DFT results

With r2SCAN+rVV10 with HSE06 band edges, we obtain for Cl on S's site in SrY2S4 in Cmcm (site 4c at 0 0.45 0.25, in the growth that favours it most) a midgap formation energy of -1.19 eV.
With r2SCAN+rVV10 with HSE06 band edges, we obtain for a Bi vacancy defect in rhombohedral Bi2Se3 (under the most favorable growth conditions for the defect) a midgap formation energy of 1.10 eV.
Calculations on Ge at the As position in orthorhombic SiAs2 (Wyck. 4h, x/a = 0.1, y/b = 0.61, z/c = 0.5, allowed chemical potentials that minimize the defect's E_f) with r2SCAN+rVV10 with HSE06 band edges yield a midgap formation energy of 0.64 eV.
With r2SCAN with HSE06 band edges, we obtain for C at the As position in Ga4As3P in P-43m, No. 215 (under the most favorable growth conditions for the defect) a midgap formation energy of 1.30 eV.
With r2SCAN+rVV10 with HSE06 band edges, we obtain for interstitial Cu in CuAlTe2 in I-42d (in the growth that favours it most) a midgap formation energy of 1.71 eV.
With r2SCAN with HSE06 band edges, we obtain for Gd at the Cu position in BaCu6Ge2S8 in Pbcm, No. 57 (Wyck. 8e, frac. coords 0.44 0.59 0.55, defect's lowest-energy growth limit) (remark: further charges may be stable) a midgap formation energy of 2.30 eV.
Calculations on F at the Se position in Ba2AsSe3Br in Pnma, No. 62 (position 8d, fractional coordinates 0.21, 0.0, 0.42, growth limit with the lowest E_form for this defect) with r2SCAN+rVV10 with HSE06 band edges yield a midgap formation energy of 1.71 eV.
With r2SCAN+rVV10 with HSE06 band edges, we obtain for Li on Na's site in antifluorite Na2Se in Fm-3m (in the growth that favours it most) a midgap formation energy of 0.31 eV.